DFT results

* Ta8Sn (I4/mmm), (100) surface: PBEsol surface energy σ 2.49 J/m^2
* La5N4 (Immm, #71), (010) slab: r2SCAN surface energy σ 0.68 J/m^2